Relaxed structures from a DFT study of a neutral In atom on Si's site in Br-covered Si(001)-2×1

They can include metastable forms and reference structures, such as a clean host or a free molecule. Learned potentials proposed many of the starting structures, and made any amorphous part.

A slab (Br16H32InSi223, net moment 1 μB), relaxed in r2SCAN+rVV10 with the first 64 atoms held:
272
Lattice="15.3748 0 0 0 15.3748 0 0 0 32.5" pbc="T T F"
H 1.133 1.922 6
H 2.711 1.922 6
H 4.977 1.922 6
H 6.554 1.922 6
H 8.82 1.922 6
H 10.398 1.922 6
H 12.664 1.922 6
H 14.242 1.922 6
H 1.133 5.766 6
H 2.711 5.766 6
H 4.977 5.766 6
H 6.554 5.766 6
H 8.82 5.766 6
H 10.398 5.766 6
H 12.664 5.766 6
H 14.242 5.766 6
H 1.133 9.609 6
H 2.711 9.609 6
H 4.977 9.609 6
H 6.554 9.609 6
H 8.82 9.609 6
H 10.398 9.609 6
H 12.664 9.609 6
H 14.242 9.609 6
H 1.133 13.453 6
H 2.711 13.453 6
H 4.977 13.453 6
H 6.554 13.453 6
H 8.82 13.453 6
H 10.398 13.453 6
H 12.664 13.453 6
H 14.242 13.453 6
Si 0 1.922 6.968
Si 3.844 1.922 6.968
Si 7.687 1.922 6.968
Si 11.531 1.922 6.968
Si 0 5.766 6.968
Si 3.844 5.766 6.968
Si 7.687 5.766 6.968
Si 11.531 5.766 6.968
Si 0 9.609 6.968
Si 3.844 9.609 6.968
Si 7.687 9.609 6.968
Si 11.531 9.609 6.968
Si 0 13.453 6.968
Si 3.844 13.453 6.968
Si 7.687 13.453 6.968
Si 11.531 13.453 6.968
Si 0 0 8.327
Si 3.844 0 8.327
Si 7.687 0 8.327
Si 11.531 0 8.327
Si 0 3.844 8.327
Si 3.844 3.844 8.327
Si 7.687 3.844 8.327
Si 11.531 3.844 8.327
Si 0 7.687 8.327
Si 3.844 7.687 8.327
Si 7.687 7.687 8.327
Si 11.531 7.687 8.327
Si 0 11.531 8.327
Si 3.844 11.531 8.327
Si 7.687 11.531 8.327
Si 11.531 11.531 8.327
Si 1.922 0.002 9.68
Si 5.766 0 9.688
Si 9.609 0.001 9.681
Si 13.453 0 9.688
Si 1.922 3.844 9.681
Si 5.766 3.843 9.688
Si 9.609 3.844 9.682
Si 13.453 3.844 9.688
Si 1.922 7.688 9.681
Si 5.765 7.687 9.688
Si 9.609 7.688 9.682
Si 13.453 7.688 9.688
Si 1.922 11.529 9.679
Si 5.765 11.531 9.688
Si 9.609 11.531 9.681
Si 13.453 11.531 9.688
Si 1.922 1.922 11.038
Si 5.765 1.922 11.049
Si 9.609 1.922 11.038
Si 13.454 1.922 11.049
Si 1.922 5.766 11.036
Si 5.765 5.765 11.049
Si 9.609 5.766 11.038
Si 13.454 5.766 11.049
Si 1.922 9.609 11.038
Si 5.765 9.61 11.049
Si 9.609 9.61 11.038
Si 13.454 9.61 11.049
Si 1.922 13.453 11.029
Si 5.765 13.453 11.048
Si 9.609 13.453 11.035
Si 13.454 13.453 11.048
Si 0.008 1.921 12.403
Si 3.837 1.922 12.404
Si 7.694 1.921 12.402
Si 11.525 1.922 12.402
Si 0.008 5.765 12.401
Si 3.836 5.766 12.401
Si 7.694 5.765 12.402
Si 11.525 5.766 12.402
Si 0.007 9.609 12.404
Si 3.836 9.61 12.403
Si 7.693 9.609 12.402
Si 11.525 9.61 12.402
Si 0.012 13.452 12.396
Si 3.832 13.453 12.396
Si 7.695 13.453 12.399
Si 11.524 13.453 12.399
Si 11.522 -0.001 13.76
Si 0.013 3.845 13.761
Si 3.831 3.845 13.761
Si 7.696 3.843 13.761
Si 11.522 3.844 13.761
Si 0.013 7.686 13.762
Si 3.831 7.687 13.761
Si 7.696 7.687 13.761
Si 11.522 7.688 13.761
Si 0.016 11.535 13.758
Si 3.827 11.536 13.757
Si 7.697 11.533 13.761
Si 11.522 11.533 13.761
Si 0.017 15.37 13.757
Si 3.827 15.371 13.758
Si 7.697 15.373 13.76
Si 1.922 0 15.148
Si 9.61 -0.001 15.141
Si 1.922 3.845 15.147
Si 5.763 3.845 15.097
Si 9.61 3.844 15.139
Si 13.456 3.844 15.097
Si 1.922 7.686 15.147
Si 5.763 7.688 15.097
Si 9.609 7.688 15.139
Si 13.455 7.687 15.097
Si 1.922 11.531 15.148
Si 5.76 11.541 15.09
Si 9.609 11.532 15.141
Si 13.458 11.54 15.092
Si 5.76 15.366 15.091
Si 13.459 15.365 15.09
Si 5.752 1.913 16.434
Si 13.468 1.911 16.432
Si 5.751 9.62 16.433
Si 13.466 9.618 16.435
Si 1.922 1.925 16.517
Si 9.61 1.923 16.51
Si 1.922 5.766 16.518
Si 5.763 5.766 16.45
Si 9.609 5.766 16.509
Si 13.456 5.765 16.45
Si 1.922 9.607 16.517
Si 9.609 9.608 16.511
Si 1.922 13.453 16.517
Si 5.765 13.454 16.455
Si 9.609 13.453 16.515
Si 13.454 13.453 16.455
Si 3.878 1.924 17.843
Si 7.639 1.911 17.816
Si 11.583 1.907 17.813
Si 15.342 1.924 17.843
Si 3.878 5.766 17.847
Si 7.655 5.767 17.835
Si 11.563 5.764 17.835
Si 15.341 5.766 17.847
Si 3.877 9.608 17.843
Si 7.637 9.624 17.814
Si 11.579 9.62 17.817
Si 15.341 9.608 17.844
Si 3.876 13.454 17.848
Si 7.658 13.454 17.846
Si 11.561 13.452 17.846
Si 15.342 13.453 17.848
Si 3.892 0.004 19.205
Si 7.641 0.008 19.206
Si 11.578 0.006 19.205
Si 15.327 0.003 19.205
Si 3.899 3.845 19.209
Si 7.62 3.829 19.179
Si 11.602 3.824 19.176
Si 15.321 3.844 19.209
Si 3.898 7.688 19.209
Si 7.617 7.706 19.177
Si 11.599 7.7 19.181
Si 15.32 7.687 19.209
Si 3.891 11.529 19.205
Si 7.64 11.526 19.206
Si 11.578 11.524 19.206
Si 15.327 11.528 19.205
Si 9.613 3.723 20.348
Si 9.606 7.814 20.349
Si 1.922 0.002 20.467
Si 9.61 0.002 20.469
Si 1.922 3.841 20.46
Si 1.922 7.691 20.46
Si 1.922 11.53 20.467
Si 9.609 11.533 20.469
Si 5.767 0.007 20.659
Si 13.452 0.005 20.659
Si 5.773 3.853 20.672
Si 13.447 3.851 20.671
Si 5.771 7.682 20.672
Si 13.447 7.68 20.673
Si 5.767 11.527 20.659
Si 13.452 11.526 20.659
Si 1.923 1.924 21.794
Si 9.61 1.924 21.819
Si 1.922 5.766 21.777
Si 1.922 9.608 21.794
Si 9.609 9.611 21.821
Si 1.922 13.453 21.793
Si 9.609 13.455 21.794
In 9.61 5.765 21.873
Si 5.765 13.454 22.044
Si 13.453 13.453 22.044
Si 5.775 1.928 22.058
Si 13.445 1.927 22.058
Si 5.748 5.767 22.09
Si 13.471 5.765 22.09
Si 5.774 9.606 22.059
Si 13.444 9.605 22.059
Si 0.097 1.925 23.284
Si 3.748 1.925 23.284
Si 11.432 1.949 23.312
Si 7.788 1.951 23.311
Si 0.125 5.766 23.271
Si 3.719 5.766 23.271
Si 0.096 9.607 23.284
Si 3.748 9.608 23.284
Si 7.787 9.585 23.314
Si 11.431 9.583 23.313
Si 0.097 13.454 23.284
Si 3.747 13.454 23.284
Si 7.784 13.456 23.279
Si 11.434 13.454 23.279
Si 7.632 5.771 23.48
Si 11.587 5.766 23.48
Si 0.716 0.002 24.493
Si 3.129 0.002 24.493
Si 8.403 0.005 24.492
Si 10.817 0.003 24.492
Si 0.718 3.845 24.494
Si 3.126 3.845 24.494
Si 0.718 7.687 24.494
Si 3.126 7.687 24.494
Si 0.715 11.53 24.493
Si 3.128 11.53 24.493
Si 8.402 11.532 24.492
Si 10.816 11.53 24.492
Si 8.39 3.86 24.587
Si 10.831 3.857 24.59
Si 8.388 7.678 24.592
Si 10.83 7.675 24.59
Br 3.862 0.003 26.588
Br 15.358 0.003 26.589
Br 3.884 3.852 26.58
Br 15.333 3.852 26.579
Br 3.886 7.68 26.579
Br 15.335 7.68 26.58
Br 3.861 11.529 26.589
Br 15.356 11.529 26.589
Br 7.668 11.567 26.587
Br 11.549 11.564 26.587
Br 7.67 15.349 26.586
Br 11.55 15.345 26.586
Br 7.709 3.74 26.706
Br 11.507 3.735 26.709
Br 7.712 7.803 26.712
Br 11.51 7.798 26.709

A slab (Br16H32InSi223, net moment 1 μB), relaxed in r2SCAN+rVV10 with the first 64 atoms held:
272
Lattice="15.3748 0 0 0 15.3748 0 0 0 32.5" pbc="T T F"
H 1.133 1.922 6
H 2.711 1.922 6
H 4.977 1.922 6
H 6.554 1.922 6
H 8.82 1.922 6
H 10.398 1.922 6
H 12.664 1.922 6
H 14.242 1.922 6
H 1.133 5.766 6
H 2.711 5.766 6
H 4.977 5.766 6
H 6.554 5.766 6
H 8.82 5.766 6
H 10.398 5.766 6
H 12.664 5.766 6
H 14.242 5.766 6
H 1.133 9.609 6
H 2.711 9.609 6
H 4.977 9.609 6
H 6.554 9.609 6
H 8.82 9.609 6
H 10.398 9.609 6
H 12.664 9.609 6
H 14.242 9.609 6
H 1.133 13.453 6
H 2.711 13.453 6
H 4.977 13.453 6
H 6.554 13.453 6
H 8.82 13.453 6
H 10.398 13.453 6
H 12.664 13.453 6
H 14.242 13.453 6
Si 0 1.922 6.968
Si 3.844 1.922 6.968
Si 7.687 1.922 6.968
Si 11.531 1.922 6.968
Si 0 5.766 6.968
Si 3.844 5.766 6.968
Si 7.687 5.766 6.968
Si 11.531 5.766 6.968
Si 0 9.609 6.968
Si 3.844 9.609 6.968
Si 7.687 9.609 6.968
Si 11.531 9.609 6.968
Si 0 13.453 6.968
Si 3.844 13.453 6.968
Si 7.687 13.453 6.968
Si 11.531 13.453 6.968
Si 0 0 8.327
Si 3.844 0 8.327
Si 7.687 0 8.327
Si 11.531 0 8.327
Si 0 3.844 8.327
Si 3.844 3.844 8.327
Si 7.687 3.844 8.327
Si 11.531 3.844 8.327
Si 0 7.687 8.327
Si 3.844 7.687 8.327
Si 7.687 7.687 8.327
Si 11.531 7.687 8.327
Si 0 11.531 8.327
Si 3.844 11.531 8.327
Si 7.687 11.531 8.327
Si 11.531 11.531 8.327
Si 1.923 0 9.682
Si 5.766 0 9.687
Si 9.609 0 9.682
Si 13.453 0 9.68
Si 1.922 3.843 9.682
Si 5.766 3.843 9.688
Si 9.609 3.843 9.682
Si 13.453 3.843 9.687
Si 1.922 7.687 9.682
Si 5.766 7.687 9.688
Si 9.609 7.687 9.682
Si 13.453 7.687 9.686
Si 1.922 11.532 9.682
Si 5.766 11.531 9.688
Si 9.609 11.532 9.682
Si 13.453 11.532 9.687
Si 1.923 1.921 11.039
Si 5.766 1.921 11.049
Si 9.608 1.921 11.039
Si 13.453 1.916 11.041
Si 1.922 5.765 11.038
Si 5.766 5.765 11.049
Si 9.609 5.765 11.038
Si 13.453 5.765 11.046
Si 1.922 9.61 11.038
Si 5.766 9.609 11.049
Si 9.609 9.61 11.038
Si 13.453 9.61 11.046
Si 1.923 13.454 11.039
Si 5.766 13.454 11.049
Si 9.608 13.454 11.039
Si 13.453 13.459 11.041
Si 0.002 1.915 12.396
Si 3.839 1.921 12.404
Si 7.692 1.92 12.404
Si 11.529 1.915 12.396
Si 0.005 5.764 12.4
Si 3.838 5.766 12.403
Si 7.693 5.765 12.403
Si 11.526 5.765 12.4
Si 0.005 9.61 12.4
Si 3.838 9.61 12.403
Si 7.694 9.609 12.403
Si 11.526 9.611 12.4
Si 0.003 13.459 12.396
Si 3.839 13.454 12.404
Si 7.692 13.454 12.404
Si 11.529 13.46 12.397
Si 11.53 3.836 13.75
Si 0.001 11.539 13.75
Si 0.01 0 13.766
Si 3.835 0 13.767
Si 7.696 0 13.768
Si 11.521 0 13.765
Si 0.001 3.835 13.75
Si 3.834 3.843 13.762
Si 7.697 3.842 13.763
Si 0.007 7.687 13.759
Si 3.833 7.688 13.762
Si 7.698 7.687 13.762
Si 11.524 7.688 13.759
Si 3.835 11.532 13.763
Si 7.697 11.531 13.763
Si 11.53 11.54 13.75
Si 1.923 0.001 15.149
Si 5.766 0 15.111
Si 9.608 0 15.149
Si 13.453 0 15.105
Si 1.909 3.832 15.124
Si 5.765 3.847 15.106
Si 9.622 3.831 15.123
Si 13.453 3.842 15.101
Si 1.918 7.688 15.138
Si 5.766 7.687 15.1
Si 9.613 7.687 15.138
Si 13.453 7.688 15.102
Si 1.909 11.544 15.124
Si 5.766 11.528 15.106
Si 9.622 11.543 15.124
Si 13.453 11.533 15.101
Si 1.923 1.926 16.514
Si 5.766 1.926 16.461
Si 9.609 1.924 16.514
Si 13.453 1.923 16.456
Si 1.904 5.748 16.484
Si 9.628 5.746 16.483
Si 5.766 5.771 16.458
Si 13.453 5.765 16.454
Si 1.904 9.629 16.484
Si 5.766 9.604 16.459
Si 9.627 9.627 16.485
Si 13.453 9.611 16.454
Si 5.766 13.449 16.461
Si 9.608 13.45 16.514
Si 1.923 13.451 16.514
Si 13.453 13.453 16.456
Si 11.561 1.924 17.845
Si 15.345 1.926 17.844
Si 3.843 5.759 17.808
Si 7.69 5.756 17.807
Si 11.563 5.767 17.842
Si 15.343 5.77 17.842
Si 3.842 9.619 17.807
Si 7.688 9.616 17.809
Si 11.563 9.606 17.842
Si 15.343 9.608 17.842
Si 11.561 13.45 17.845
Si 15.345 13.452 17.845
Si 3.875 1.93 17.852
Si 7.656 1.928 17.852
Si 3.875 13.447 17.852
Si 7.656 13.445 17.853
Si 3.768 7.69 19.119
Si 7.764 7.684 19.119
Si 3.887 0.001 19.21
Si 7.645 -0.001 19.21
Si 11.572 -0.001 19.201
Si 15.334 0.002 19.2
Si 11.577 3.847 19.205
Si 15.33 3.849 19.204
Si 3.886 3.861 19.21
Si 7.647 3.859 19.209
Si 11.596 7.687 19.212
Si 15.31 7.689 19.212
Si 3.885 11.516 19.21
Si 7.645 11.514 19.21
Si 11.575 11.527 19.205
Si 15.329 11.528 19.204
Si 1.92 0.002 20.478
Si 9.611 -0.001 20.479
Si 9.612 3.847 20.477
Si 1.919 3.852 20.475
Si 1.889 7.691 20.466
Si 9.643 7.686 20.467
Si 1.919 11.528 20.476
Si 9.612 11.525 20.477
Si 13.453 0.001 20.642
Si 5.766 0 20.658
Si 13.454 3.848 20.654
Si 5.767 3.853 20.662
In 5.766 7.689 20.666
Si 13.453 7.688 20.656
Si 5.766 11.523 20.663
Si 13.453 11.528 20.654
Si 1.918 1.929 21.801
Si 9.613 1.925 21.804
Si 1.93 5.77 21.808
Si 9.604 5.766 21.81
Si 1.929 9.61 21.81
Si 9.601 9.606 21.809
Si 9.612 13.447 21.804
Si 1.917 13.45 21.802
Si 13.454 1.918 22.037
Si 13.453 13.458 22.037
Si 5.768 1.922 22.062
Si 13.454 5.768 22.052
Si 13.453 9.608 22.052
Si 5.765 13.454 22.062
Si 5.769 5.633 22.227
Si 5.764 9.742 22.227
Si 0.087 1.92 23.288
Si 3.741 1.935 23.294
Si 7.792 1.929 23.299
Si 11.447 1.919 23.287
Si 3.723 5.742 23.348
Si 0.097 5.764 23.296
Si 11.436 5.763 23.297
Si 0.096 9.614 23.297
Si 11.435 9.612 23.296
Si 3.739 13.445 23.295
Si 7.79 13.444 23.299
Si 0.086 13.457 23.288
Si 11.445 13.456 23.287
Si 7.812 5.735 23.352
Si 3.721 9.642 23.352
Si 7.809 9.637 23.35
Si 0.71 0.001 24.498
Si 3.123 0.003 24.494
Si 8.411 -0.001 24.502
Si 10.824 0 24.499
Si 0.679 3.835 24.519
Si 3.08 3.823 24.548
Si 10.857 3.834 24.52
Si 0.707 7.689 24.513
Si 3.12 7.69 24.538
Si 8.412 7.687 24.539
Si 10.825 7.688 24.513
Si 0.675 11.543 24.521
Si 10.853 11.542 24.519
Si 8.455 3.818 24.552
Si 3.077 11.558 24.551
Si 8.452 11.555 24.551
Br 3.868 0.005 26.586
Br 7.685 -0.001 26.602
Br 11.555 -0.001 26.596
Br 15.362 0.002 26.598
Br 3.832 3.819 26.637
Br 7.706 3.816 26.642
Br 11.597 3.839 26.613
Br 15.315 3.841 26.612
Br 3.847 7.69 26.637
Br 7.686 7.687 26.638
Br 11.564 7.687 26.608
Br 15.344 7.688 26.608
Br 11.593 11.535 26.613
Br 15.31 11.539 26.613
Br 3.826 11.561 26.641
Br 7.703 11.557 26.641

A slab (Br16H32InSi223, net moment 1 μB), relaxed in r2SCAN+rVV10 with the first 64 atoms held:
272
Lattice="15.3748 0 0 0 15.3748 0 0 0 32.5" pbc="T T F"
H 1.133 1.922 6
H 2.711 1.922 6
H 4.977 1.922 6
H 6.554 1.922 6
H 8.82 1.922 6
H 10.398 1.922 6
H 12.664 1.922 6
H 14.242 1.922 6
H 1.133 5.766 6
H 2.711 5.766 6
H 4.977 5.766 6
H 6.554 5.766 6
H 8.82 5.766 6
H 10.398 5.766 6
H 12.664 5.766 6
H 14.242 5.766 6
H 1.133 9.609 6
H 2.711 9.609 6
H 4.977 9.609 6
H 6.554 9.609 6
H 8.82 9.609 6
H 10.398 9.609 6
H 12.664 9.609 6
H 14.242 9.609 6
H 1.133 13.453 6
H 2.711 13.453 6
H 4.977 13.453 6
H 6.554 13.453 6
H 8.82 13.453 6
H 10.398 13.453 6
H 12.664 13.453 6
H 14.242 13.453 6
Si 0 1.922 6.968
Si 3.844 1.922 6.968
Si 7.687 1.922 6.968
Si 11.531 1.922 6.968
Si 0 5.766 6.968
Si 3.844 5.766 6.968
Si 7.687 5.766 6.968
Si 11.531 5.766 6.968
Si 0 9.609 6.968
Si 3.844 9.609 6.968
Si 7.687 9.609 6.968
Si 11.531 9.609 6.968
Si 0 13.453 6.968
Si 3.844 13.453 6.968
Si 7.687 13.453 6.968
Si 11.531 13.453 6.968
Si 0 0 8.327
Si 3.844 0 8.327
Si 7.687 0 8.327
Si 11.531 0 8.327
Si 0 3.844 8.327
Si 3.844 3.844 8.327
Si 7.687 3.844 8.327
Si 11.531 3.844 8.327
Si 0 7.687 8.327
Si 3.844 7.687 8.327
Si 7.687 7.687 8.327
Si 11.531 7.687 8.327
Si 0 11.531 8.327
Si 3.844 11.531 8.327
Si 7.687 11.531 8.327
Si 11.531 11.531 8.327
Si 1.922 0 9.676
Si 5.766 0 9.688
Si 9.609 0 9.681
Si 13.452 0 9.688
Si 1.922 3.844 9.681
Si 5.766 3.844 9.688
Si 9.609 3.844 9.682
Si 13.453 3.844 9.688
Si 1.922 7.687 9.681
Si 5.766 7.687 9.688
Si 9.609 7.687 9.682
Si 13.453 7.688 9.688
Si 1.922 11.531 9.681
Si 5.766 11.531 9.688
Si 9.609 11.531 9.682
Si 13.453 11.531 9.688
Si 1.921 1.919 11.031
Si 5.767 1.922 11.049
Si 9.609 1.921 11.037
Si 13.451 1.922 11.049
Si 1.922 5.766 11.037
Si 5.766 5.765 11.05
Si 9.609 5.766 11.039
Si 13.452 5.766 11.05
Si 1.922 9.608 11.037
Si 5.766 9.609 11.05
Si 9.609 9.609 11.039
Si 13.452 9.61 11.05
Si 1.922 13.456 11.031
Si 5.767 13.453 11.049
Si 9.609 13.453 11.037
Si 13.452 13.453 11.049
Si 0.009 1.918 12.396
Si 3.834 1.917 12.396
Si 7.696 1.922 12.404
Si 11.522 1.923 12.404
Si 0.007 5.766 12.402
Si 3.836 5.766 12.402
Si 7.694 5.765 12.404
Si 11.524 5.767 12.405
Si 0.008 9.609 12.402
Si 3.837 9.609 12.402
Si 7.694 9.608 12.405
Si 11.525 9.609 12.404
Si 0.01 13.458 12.395
Si 3.835 13.457 12.396
Si 7.696 13.452 12.404
Si 11.523 13.453 12.404
Si 0.011 0 13.76
Si 3.833 0 13.76
Si 7.698 -0.001 13.763
Si 11.52 0.001 13.763
Si 0.017 3.838 13.753
Si 3.825 3.837 13.751
Si 7.699 3.843 13.764
Si 11.519 3.845 13.764
Si 0.011 7.687 13.763
Si 3.833 7.687 13.763
Si 7.697 7.687 13.765
Si 11.521 7.688 13.765
Si 0.019 11.538 13.751
Si 3.827 11.537 13.753
Si 7.7 11.53 13.764
Si 11.519 11.531 13.764
Si 1.922 0 15.142
Si 5.765 -0.001 15.099
Si 9.609 0 15.145
Si 13.453 0.001 15.099
Si 1.921 3.841 15.142
Si 5.755 3.831 15.084
Si 13.461 3.834 15.087
Si 1.922 7.687 15.146
Si 5.765 7.686 15.103
Si 9.609 7.687 15.147
Si 13.453 7.689 15.103
Si 1.923 11.534 15.142
Si 5.758 11.541 15.087
Si 13.464 11.544 15.084
Si 9.609 3.851 15.152
Si 9.61 11.524 15.152
Si 5.763 1.92 16.449
Si 13.454 1.922 16.45
Si 5.75 5.746 16.432
Si 13.465 5.75 16.434
Si 5.753 9.625 16.434
Si 13.469 9.629 16.431
Si 5.764 13.453 16.45
Si 13.456 13.455 16.449
Si 1.921 1.92 16.512
Si 9.609 1.924 16.513
Si 1.921 5.763 16.512
Si 9.608 5.774 16.525
Si 1.923 9.612 16.512
Si 9.61 9.6 16.525
Si 1.922 13.455 16.512
Si 9.609 13.451 16.513
Si 3.874 1.92 17.842
Si 7.653 1.922 17.84
Si 11.564 1.924 17.841
Si 15.343 1.921 17.842
Si 3.873 5.763 17.842
Si 7.629 5.755 17.826
Si 11.584 5.76 17.83
Si 15.342 5.765 17.842
Si 3.876 9.61 17.842
Si 7.635 9.614 17.83
Si 11.59 9.62 17.825
Si 15.345 9.611 17.841
Si 3.875 13.454 17.842
Si 7.654 13.451 17.841
Si 11.565 13.453 17.84
Si 15.344 13.455 17.842
Si 7.477 7.682 19.136
Si 11.74 7.693 19.135
Si 3.891 0 19.205
Si 7.64 -0.001 19.201
Si 11.578 0 19.201
Si 15.327 0 19.205
Si 3.887 3.841 19.201
Si 7.636 3.841 19.204
Si 11.579 3.844 19.205
Si 15.329 3.842 19.201
Si 3.865 7.686 19.204
Si 15.352 7.688 19.204
Si 3.889 11.532 19.201
Si 7.639 11.531 19.205
Si 11.582 11.533 19.203
Si 15.331 11.533 19.201
Si 1.922 0 20.467
Si 9.609 0 20.462
Si 1.92 3.842 20.466
Si 9.606 3.797 20.465
Si 1.922 7.687 20.465
In 9.61 7.686 20.457
Si 1.923 11.532 20.466
Si 9.612 11.577 20.464
Si 5.768 -0.001 20.657
Si 13.45 0 20.657
Si 5.761 3.839 20.654
Si 13.455 3.841 20.654
Si 5.711 7.685 20.66
Si 13.507 7.689 20.66
Si 5.763 11.534 20.654
Si 13.457 11.535 20.653
Si 1.921 1.922 21.794
Si 9.608 1.895 21.807
Si 1.92 5.765 21.791
Si 1.923 9.609 21.791
Si 1.922 13.453 21.794
Si 9.61 13.479 21.807
Si 9.602 5.599 21.898
Si 9.615 9.776 21.897
Si 13.453 5.758 22.049
Si 5.765 9.616 22.049
Si 5.767 1.922 22.052
Si 13.449 1.922 22.052
Si 5.762 5.757 22.051
Si 13.456 9.618 22.05
Si 5.768 13.452 22.052
Si 13.451 13.453 22.052
Si 0.096 1.921 23.286
Si 3.745 1.922 23.286
Si 7.784 1.927 23.298
Si 11.431 1.929 23.297
Si 7.759 5.729 23.331
Si 11.452 5.733 23.325
Si 0.098 5.763 23.284
Si 3.742 5.762 23.284
Si 0.101 9.613 23.284
Si 3.745 9.612 23.284
Si 7.765 9.641 23.325
Si 11.458 9.644 23.33
Si 7.786 13.445 23.296
Si 11.434 13.447 23.297
Si 0.098 13.453 23.286
Si 3.747 13.453 23.286
Si 0.715 0 24.496
Si 3.128 0 24.496
Si 10.817 0 24.501
Si 0.715 3.843 24.497
Si 3.126 3.843 24.497
Si 0.715 7.687 24.491
Si 3.128 7.687 24.491
Si 8.402 7.686 24.48
Si 10.816 7.687 24.48
Si 0.717 11.532 24.497
Si 3.128 11.532 24.497
Si 8.401 15.373 24.501
Si 8.394 3.83 24.56
Si 10.82 3.833 24.556
Si 8.397 11.54 24.556
Si 10.823 11.543 24.559
Br 3.863 0 26.591
Br 11.547 0.002 26.598
Br 15.355 -0.001 26.592
Br 3.867 3.845 26.59
Br 15.35 3.844 26.59
Br 3.867 7.687 26.586
Br 7.687 7.686 26.586
Br 11.531 7.688 26.586
Br 15.351 7.687 26.586
Br 3.868 11.531 26.59
Br 15.351 11.53 26.59
Br 7.672 15.37 26.598
Br 7.678 3.772 26.663
Br 11.542 3.78 26.658
Br 7.677 11.594 26.658
Br 11.541 11.601 26.662
